At the r²SCAN on a learned potential's paths level, diffusion of interstitial Al in rhombohedral Sr3YAl8 (space group R3m, #160) (path: the easiest that leads in all three directions) shows a migration barrier E_m for 3D percolation of 0.62 eV.

According to r²SCAN on a learned potential's paths, Mo migration by the vacancy mechanism in A15 Mo3Si (space group Pm-3n) (path: the easiest that leads in all three directions) has a migration barrier E_m for 3D percolation of 3.23 eV.

At the r²SCAN on a learned potential's paths level, S migration by the vacancy mechanism in Zn3BeS4 (space group I-42m) (charge: -2, path: the easiest that leads in all three directions) shows a migration barrier E_m for 3D percolation of 1.80 eV.

At the r²SCAN on a learned potential's paths level, migration of the Ca vacancy in trigonal Ca3Al3NbSi2O14 (space group P321, #150) (ion charge: 2, path: the easiest that leads in all three directions) shows a migration barrier E_m for 3D percolation of 2.50 eV.

At the r²SCAN+rVV10 on a learned potential's paths level, migration of the Sr vacancy in rhombohedral Sr2N (space group R-3m, #166) (path: the easiest that leads in all three directions) shows a migration barrier E_m for 3D percolation of 2.23 eV.

At the r²SCAN+rVV10 on a learned potential's paths level, diffusion of interstitial Te in cubic ordered Mg0.75Cd0.25Te (space group P-43m, #215) (path: the easiest that leads in all three directions) shows a migration barrier E_m for 3D percolation of 0.34 eV.

According to r²SCAN on a learned potential's paths, diffusion of interstitial Pt in tetragonal LaPt2AlSi (space group P4/nmm, #129) (path: the easiest that leads in all three directions) has a migration barrier E_m for 3D percolation of 1.53 eV.

At the r²SCAN on a learned potential's paths level, migration of the Si vacancy in orthorhombic ordered TiGe0.25Si1.75 (space group I2_12_12_1, #24) (path: the easiest that leads in all three directions) shows a migration barrier E_m for 3D percolation of 0.72 eV.

According to r²SCAN on a learned potential's paths, migration of the Mg vacancy in corundum-type Mg4Ta2O9 (ion charge: 2, path: the easiest that leads in all three directions) has a migration barrier E_m for 3D percolation of 1.40 eV.

At the r²SCAN+rVV10 on a learned potential's paths level, diffusion of interstitial Cu in stannite Cu2CdSiTe4 (space group I-42m, #121) (ion charge: 1, path: the easiest that leads in all three directions) shows a migration barrier E_m for 3D percolation of 0.36 eV.

According to r²SCAN on a learned potential's paths, migration of the O vacancy in tetragonal ordered PbZr0.25Ti0.75O3 (space group I4mm, #107) (ion charge: -2, path: the easiest that leads in all three directions) has a migration barrier E_m for 3D percolation of 1.22 eV.

At the r²SCAN on a learned potential's paths level, migration of the Mg vacancy in wolframite-type MgWO4 (ion charge: 2, path: the easiest that leads in all three directions) shows a migration barrier E_m for 3D percolation of 2.28 eV.

According to r²SCAN+rVV10 on a learned potential's paths, migration of the K vacancy in orthorhombic K2RuONI5 (space group Pnma, #62) (ion charge: 1, path: the easiest that leads in all three directions) has a migration barrier E_m for 3D percolation of 1.20 eV.

According to r²SCAN+U on a learned potential's paths, migration of the Ba vacancy in tetragonal Ba3V2O7 (space group I4/mmm, #139) (ion charge: 2, path: the easiest that leads in all three directions) has a migration barrier E_m for 3D percolation of 4.15 eV.

At the r²SCAN on a learned potential's paths level, O migration by the vacancy mechanism in HfO2 (space group Pbca) (charge: -2, path: the easiest that leads in all three directions) shows a migration barrier E_m for 3D percolation of 1.19 eV.

At the r²SCAN on a learned potential's paths level, diffusion of interstitial B in WC-type RuB (path: the easiest that leads in all three directions) shows a migration barrier E_m for 3D percolation of 2.94 eV.